compound, space group, system, functional, remark, ²⁹Si principal hyperfine coupling constant (smallest in magnitude) [MHz], ²⁹Si principal hyperfine coupling constant (intermediate in magnitude) [MHz], ²⁹Si HF tensor principal value Aii (largest in magnitude) [MHz]
4H-carborundum, P63mc, "substitutional Re on the Si site, 4H polytype, charge 0, spin 1/2, on the hexagonal site of Si, about Cs symmetry, nucleus: Si with 4 C at 1.88 to 1.90 Å, 3.1 Å from the atom with the most spin, mean of 2 alike", HSE06, a mean over unlike nuclei or directions; the isotropic part lacks core polarization, -40.6, -40.7, -51.9
elemental silicon, -, "substitutional S paired with substitutional Ge, charge +1, spin 1/2, about C3v symmetry, nucleus: Si with 1 S at 2.34 Å and 3 Si at 2.34 to 2.37 Å, 4.19 Å from the atom with the most spin, mean of 3 alike", HSE06, the isotropic part lacks core polarization, 1.64, 1.76, -9.65